[B2GP-PLYP-D3(BJ)//ωB97X-D3(BJ)] the gas-phase dissociation GeCpCl3 → GeCl3 + Cp (remark: not checked against measurements): 0 K bond dissociation energy = 2.70 eV